Calculations on SnLiNaF6 (P312, trigonal) with PET-MAD-S 1.6 (machine-learned potential) yield a frequency of the lowest Γ-point optical mode (negative values denote imaginary frequencies) of 110.0 cm^-1.
Calculations on In3SbSe2 (Immm, orthorhombic) (at a pressure of 0.5 GPa) with DFT (LDA) yield a frequency of the lowest Γ-point optical mode (negative values denote imaginary frequencies) of 50.96 cm^-1.
Calculations on BaFe2PAs (I4mm) (-0.75% uniaxial strain along [100]) with DFT-r2SCAN yield a frequency of the lowest Γ-point optical mode (negative values denote imaginary frequencies) of 95.67 cm^-1.
Calculations on EuGe2-type barium disilicide (biaxially strained by -0.75% in the (10-10) plane) with DFT-HSE06 yield a frequency of the lowest Γ-point optical mode (negative values denote imaginary frequencies) of 142.8 cm^-1.
With DFT-PBEsol, we obtain for Hf4CN3 (Amm2) a frequency of the lowest Γ-point optical mode (negative values denote imaginary frequencies) of 84.44 cm^-1, an EPC constant λ of 1.130 and a conduction-electron mean free path at room temperature of 1.629 nm.
Calculations on Al8CuAgW2 (P312, trigonal) with DFT-PBEsol yield a frequency of the lowest Γ-point optical mode (negative values denote imaginary frequencies) of 91.09 cm^-1, a ρ_ab (phonon-limited, 300 K) of 130.7 micro-ohm cm, a phonon resistivity ρ_ph parallel to c at room temperature of 111.2 micro-ohm cm, an EPC constant λ of 0.915 and a conduction-electron mean free path at room temperature of 2.022 nm.
Calculations on CrTi2N (R-3m, rhombohedral) with DFT-r2SCAN yield a frequency of the lowest Γ-point optical mode (negative values denote imaginary frequencies) of 108.3 cm^-1.
With DFT-PBEsol, we obtain for cubic zinc peroxide (under biaxial strain of -4.5% in the (001) plane, other dimensions fixed) a frequency of the lowest Γ-point optical mode (negative values denote imaginary frequencies) of 113.6 cm^-1, an average ε_∞ of 4.209 and a mean long-wavelength refractive index of 2.052.
With MACE-MPA-0 (machine-learned potential), we obtain for TaTiN (P4/nmm) a frequency of the lowest Γ-point optical mode (negative values denote imaginary frequencies) of 64.55 cm^-1.
Calculations on Ca2N2F (C2/c, monoclinic) (lattice parameters set to Ba2N2F values) with DFT-PBEsol yield a frequency of the lowest Γ-point optical mode (negative values denote imaginary frequencies) of -25.19 cm^-1.
Calculations on Rb2HgSe (Fm-3m) with DFT-PBEsol yield a frequency of the lowest Γ-point optical mode (negative values denote imaginary frequencies) of 41.54 cm^-1, an average ε_∞ of 6.423, a mean long-wavelength refractive index of 2.534 and a birefringence Δn (n_e − n_o) of 0.000.
Calculations on PdRuP (F-43m, cubic) with SevenNet-l3i5 (machine-learned potential) yield a frequency of the lowest Γ-point optical mode (negative values denote imaginary frequencies) of 187.9 cm^-1.